[r2SCAN+rVV10] amorphous SiO₂ with adsorbed O-Co(CO)₂* (OH density 4.1 per nm²) from the reaction of CpCo(CO)2 with O-H* that releases cyclopentadiene, reaction Co(CO)2* + H2 → Co(CO)(H2)* + CO, 1.45 nm² cell (remark: not checked against measurements; one patch of a glass that a learned potential made; the precursor's own reaction is doubtful; the slab has a lower form): reaction energy (from the separated reactants to the adsorbed products) = 1.13 eV, reaction energy (from the separated reactants to the separated products) = 1.39 eV, desorption energy of the gaseous product = 0.26 eV
[HSE06-D3(BJ)//r2SCAN+rVV10] a-HfO₂ with a surface OH coverage of 6.7 per nm², ZrCl4 adsorbed on a full inhibitor layer of butanethiol (bound by BuSH + OH* → C4H9S* + H2O; 3.3 per nm²), 1.19 nm² cell (remark: not checked against measurements; includes a rearrangement of the surface; one patch of a glass that a learned potential made): molecular adsorption energy (negative if bound) = -1.71 eV
[transition-state theory on r2SCAN+rVV10] Si₀.₅Ge₀.₅(100):OH,H with OH on Si and H on Ge in each dimer, alternating sides along the row, reaction Ru(tmm)(CO)3 → Ru(tmm)(CO)2* + CO (Ru(tmm)(CO)3 = tricarbonyl(trimethylenemethane)ruthenium), 1.22 nm² cell, gas at 10 Pa (remark: this method missed its lab check on sticking probabilities; one random arrangement of the alloy; with estimated vibrations): log10 of the prefactor of the reaction from the adsorbed state in s⁻¹ (250 °C) = 12.0, log10 of the rate constant of the reaction from the adsorbed state in s⁻¹ (250 °C) = -3.8
[transition-state theory on optB88-vdW//r2SCAN+rVV10] clean (0001) facet of Co, reaction [C2H3O2]* + HfCl4 → Cl* + [C2H3O2]HfCl3* at a full inhibitor layer of acetic acid (bound by AcOH → C2H3O2* + ½ H2; 6.8 per nm²), 1.47 nm² cell, gas at 10 Pa (remark: not checked against measurements; from a constrained structure, not a true saddle; the top may be a constrained point on the way into the layer; with estimated vibrations): log10 of the reverse rate constant in s⁻¹ (250 °C) = 6.3
[transition-state theory on rev-vdW-DF2//r2SCAN+rVV10 (no better than guessing on published processes)] bare Ru(0001) versus α-cristobalite SiO2(101) with 4.9 single silanols per nm², initial uptake of bis(cyclopentadienyl)ruthenium with no inhibitor, precursor at 10 Pa (remark: this method missed its lab check on sticking probabilities; first steps on ideal surfaces, not a film's selectivity; the limits are for a further step that takes 1 s or no time; this approach missed its lab check on selectivity; uptake on Ru(0001) may be too high): lower limit of log10 of the uptake rate on Ru(0001) over that on hydroxylated cristobalite (150 °C) = 17.0, upper limit of log10 of the uptake rate on Ru(0001) over that on hydroxylated cristobalite (150 °C) = 23.5
[transition-state theory on rev-vdW-DF2//r2SCAN+rVV10] clean (111) facet of Cu, reaction HfCp(NMe2)3 → C11H22HfN3* + H* (by C-H scission; HfCp(NMe2)3 = (cyclopentadienyl)tris(dimethylamido)hafnium) at a full inhibitor layer of thiophene (bound by thiophene → C4H3S* + ½ H2; 4.7 per nm²), 1.48 nm² cell, gas at 10 Pa (remark: not checked against measurements; a product has no bond to the surface, and might desorb; with estimated vibrations): log10 of the reverse rate constant in s⁻¹ (250 °C) = 6.2
[rev-vdW-DF2//r2SCAN+rVV10] clean (111) facet of Pt, reaction Hf(OiPr)4 → Hf(OiPr)3* + OiPr* (Hf(OiPr)4 = tetraisopropoxohafnium), 1.67 nm² cell (remark: not checked against measurements; its electronic state is in doubt): reaction energy (from the separated reactants to the adsorbed products) = -1.60 eV
[transition-state theory on rev-vdW-DF2//r2SCAN+rVV10 (no better than guessing on published processes)] bare Cu(111) versus α-cristobalite SiO2(101) with 4.9 Si-H per nm², initial uptake of tetrakis(ethylmethylamido)hafnium with no inhibitor, precursor at 10 Pa (remark: this method missed its lab check on sticking probabilities; first steps on ideal surfaces, not a film's selectivity; the limits are for a further step that takes 1 s or no time; this approach missed its lab check on selectivity; uptake on Cu(111) may be too high): lower limit of log10 of the uptake rate on Cu(111) over that on H-terminated cristobalite (150 °C) = 11.8, lower limit of log10 of the uptake rate on Cu(111) over that on H-terminated cristobalite (250 °C) = 11.1, lower limit of log10 of the uptake rate on Cu(111) over that on H-terminated cristobalite (350 °C) = 9.8, upper limit of log10 of the uptake rate on Cu(111) over that on H-terminated cristobalite (150 °C) = 18.0, upper limit of log10 of the uptake rate on Cu(111) over that on H-terminated cristobalite (250 °C) = 16.1, upper limit of log10 of the uptake rate on Cu(111) over that on H-terminated cristobalite (350 °C) = 14.0